Computed values

1. PuTlTeO6 (space group C2/m): r²SCAN shifted to the HSE06 gap calculated absorption onset relative to the band gap 0.20 eV, photon energy at which the direct absorption coefficient reaches 10 μm⁻¹ 2.81 eV, linear absorption coefficient (direct transitions, 589 nm) 0.00 per μm, ideal solar conversion efficiency of a 0.5 micron thick PV cell without phonon-assisted absorption 13.5 %
2. FeAsSe (space group P21/c): r²SCAN shifted to the HSE06 gap calculated absorption onset relative to the band gap 0.18 eV, photon energy at which the direct absorption coefficient reaches 10 μm⁻¹ 1.50 eV, linear absorption coefficient (direct transitions, 589 nm) 23 per μm, ideal solar conversion efficiency of a 0.5 micron thick PV cell without phonon-assisted absorption 27.5 %
3. Pr2SrSe4 (space group I-42d): r²SCAN+rVV10 shifted to the HSE06 gap (remark: 4f levels left out) calculated absorption onset relative to the band gap 0.28 eV, photon energy at which the direct absorption coefficient reaches 10 μm⁻¹ 3.17 eV, linear absorption coefficient (direct transitions, 589 nm) 0.00 per μm, ideal solar conversion efficiency of a 0.5 micron thick PV cell without phonon-assisted absorption 7.6 %
4. ScBi2Li3S6 (space group C2/m): r²SCAN shifted to the HSE06 gap + spin-orbit coupling calculated absorption onset relative to the band gap 0.46 eV, photon energy at which the direct absorption coefficient reaches 10 μm⁻¹ 2.42 eV, linear absorption coefficient (direct transitions, 589 nm) 0.00 per μm, ideal solar conversion efficiency of a 0.5 micron thick PV cell without phonon-assisted absorption 12.9 %
5. RhSCl (space group P3m1): r²SCAN+rVV10 shifted to the HSE06 gap calculated absorption onset relative to the band gap 0.31 eV, photon energy at which the direct absorption coefficient reaches 10 μm⁻¹ 2.83 eV, linear absorption coefficient (direct transitions, 589 nm) 0.00 per μm, ideal solar conversion efficiency of a 0.5 micron thick PV cell without phonon-assisted absorption 7.4 %
6. URh2K2Se6 (space group C2/m): r²SCAN+rVV10 shifted to the HSE06 gap calculated absorption onset relative to the band gap 0.17 eV, photon energy at which the direct absorption coefficient reaches 10 μm⁻¹ 2.40 eV, linear absorption coefficient (direct transitions, 589 nm) 1.6 per μm, ideal solar conversion efficiency of a 0.5 micron thick PV cell without phonon-assisted absorption 22.7 %
7. Ag2K3HP4O14 (space group P-1): r²SCAN shifted to the HSE06 gap calculated absorption onset relative to the band gap 0.01 eV, photon energy at which the direct absorption coefficient reaches 10 μm⁻¹ 2.48 eV, linear absorption coefficient (direct transitions, 589 nm) 0.00 per μm, ideal solar conversion efficiency of a 0.5 micron thick PV cell without phonon-assisted absorption 9.7 %
8. NbCeRa2O6 (space group C2/m): r²SCAN+U shifted to the HSE06 gap calculated absorption onset relative to the band gap 2.71 eV, photon energy at which the direct absorption coefficient reaches 10 μm⁻¹ 5.83 eV, linear absorption coefficient (direct transitions, 589 nm) 0.17 per μm, ideal solar conversion efficiency of a 0.5 micron thick PV cell without phonon-assisted absorption 3.6 %